Calculated properties

At the r2SCAN level, Zr6CrRu5 (Immm) shows a mean Bader basin volume V_Bader of Zr of 13.5 Å3, a mean Bader basin volume V_Bader of Cr of 16.6 Å3 and a mean Bader basin volume V_Bader of Ru of 22.3 Å3.

According to r2SCAN, Sc₈SbAs₃Te₄ (R3̄m) has a mean Bader basin volume V_Bader of Sc of 12.0 Å3, a mean Bader basin volume V_Bader of Sb of 36.5 Å3, a mean Bader basin volume V_Bader of As of 31.8 Å3 and a mean Bader basin volume V_Bader of Te of 37.6 Å3.

According to r2SCAN, AgGa₈Al₅ (I4̄) has a mean Bader basin volume V_Bader of Ag of 21.3 Å3, a mean Bader basin volume V_Bader of Ga of 21.0 Å3 and a mean Bader basin volume V_Bader of Al of 13.3 Å3.

At the r2SCAN level, Ca₅ScMg₆ (Immm) shows a mean Bader basin volume V_Bader of Ca of 18.1 Å3, a mean Bader basin volume V_Bader of Sc of 23.4 Å3 and a mean Bader basin volume V_Bader of Mg of 40.6 Å3.

According to r2SCAN, CaMg₂In₄ (I4/mmm) has a mean Bader basin volume V_Bader of Ca of 16.1 Å3, a mean Bader basin volume V_Bader of Mg of 8.2 Å3 and a mean Bader basin volume V_Bader of In of 35.5 Å3.

At the r2SCAN level, Sr₂RhAu₃Sn₄ (P4̄m2) shows a mean Bader basin volume V_Bader of Sr of 20.1 Å3, a mean Bader basin volume V_Bader of Rh of 24.0 Å3, a mean Bader basin volume V_Bader of Au of 28.3 Å3 and a mean Bader basin volume V_Bader of Sn of 23.9 Å3.

According to r2SCAN, CaMn₆Ge₆ (P6/mmm) has a mean Bader basin volume V_Bader of Ca of 11.9 Å3, a mean Bader basin volume V_Bader of Mn of 12.0 Å3 and a mean Bader basin volume V_Bader of Ge of 17.8 Å3.

At the r2SCAN+rVV10 level, CsDyBeSe₃ (P2₁/m) shows a mean Bader basin volume V_Bader of Cs of 37.1 Å3, a mean Bader basin volume V_Bader of Dy of 16.1 Å3, a mean Bader basin volume V_Bader of Be of 2.5 Å3 and a mean Bader basin volume V_Bader of Se of 37.9 Å3.

According to r2SCAN, ScPd₂Al₂ (C2/m) has a mean Bader basin volume V_Bader of Sc of 11.1 Å3, a mean Bader basin volume V_Bader of Pd of 25.7 Å3 and a mean Bader basin volume V_Bader of Al of 10.7 Å3.

At the r2SCAN level, Ag₃Au₂Bi₂ (C2/m) shows a mean Bader basin volume V_Bader of Ag of 18.6 Å3, a mean Bader basin volume V_Bader of Au of 22.3 Å3 and a mean Bader basin volume V_Bader of Bi of 25.3 Å3.

According to r2SCAN+U, Ag2CuBrCl3 (R-3m) has a mean Bader basin volume V_Bader of Ag of 18.2 Å3, a mean Bader basin volume V_Bader of Cu of 14.7 Å3, a mean Bader basin volume V_Bader of Br of 30.1 Å3 and a mean Bader basin volume V_Bader of Cl of 26.2 Å3.

According to r2SCAN, Mg3MnN3 (P63/mmc) has a mean Bader basin volume V_Bader of Mg of 5.5 Å3, a mean Bader basin volume V_Bader of Mn of 16.1 Å3 and a mean Bader basin volume V_Bader of N of 18.4 Å3.